First-principles data

## rhombohedral LaYAlGaO6 (R3, no. 146), under biaxial strain of +1.5% in the (0001) plane
DFT-r2SCAN results
directional harmonic mean hole mass ⟨1/mh*⟩⁻¹: 1.161 mₑ

## rhombohedral AsSbSe3 (R3m, no. 160)
PBE+D3(BJ) results
remark: doubtful: the gap is so narrow that the bands may be inverted
directional harmonic mean hole mass ⟨1/mh*⟩⁻¹: 0.158 mₑ

## phenacite-type Ge3N4
DFT-PBE results
remark: doubtful
directional harmonic mean hole mass ⟨1/mh*⟩⁻¹: 6.383 mₑ

## orthorhombic ScPb2NbO6 (Pmm2, no. 25), -4.5% (010) biaxial strain, out-of-plane dimension fixed
DFT-r2SCAN results
directional harmonic mean hole mass ⟨1/mh*⟩⁻¹: 0.477 mₑ

## cubic Na2ReCl6 (Fm-3m, no. 225)
DFT-PBEsol results
directional harmonic mean hole mass ⟨1/mh*⟩⁻¹: 1.489 mₑ
largest atomic spin magnetic moment: 2.288 μ_B

## Sc2InGaO6 (R3), +1% biaxial strain in the (0001) plane
PW91 results
remark: doubtful
directional harmonic mean hole mass ⟨1/mh*⟩⁻¹: 2.671 mₑ

## monoclinic SnGe3Se4 (Pm, no. 6), under biaxial strain of +1.5% in the (001) plane
rev-vdW-DF2 results
directional harmonic mean hole mass ⟨1/mh*⟩⁻¹: 0.495 mₑ
strain energy Es: 2.749 meV atom⁻¹
mean biaxial stress (tension positive): 1.216 GPa

## monoclinic Na2VF6 (C2/m, no. 12)
DFT-r2SCAN results
directional harmonic mean hole mass ⟨1/mh*⟩⁻¹: 7.408 mₑ
largest atomic spin magnetic moment: 0.957 μ_B

## trigonal Ga5AlAs6 (P3m1, no. 156), under biaxial strain of -2.4% in the (0001) plane
DFT-PBEsol results
directional harmonic mean hole mass ⟨1/mh*⟩⁻¹: 0.116 mₑ
strain energy Es: 14.35 meV atom⁻¹
mean biaxial stress (tension positive): -4.252 GPa

## monoclinic SnSSe (P2/m, no. 10)
PBE+D3(BJ) results
remark: doubtful
directional harmonic mean hole mass ⟨1/mh*⟩⁻¹: 1.188 mₑ

## trigonal AlB2P2Sb (P3m1, no. 156)
DFT-r2SCAN results
directional harmonic mean hole mass ⟨1/mh*⟩⁻¹: 0.279 mₑ

## Mg3HgSTe3 (Pmm2)
DFT-PBEsol results
directional harmonic mean hole mass ⟨1/mh*⟩⁻¹: 0.311 mₑ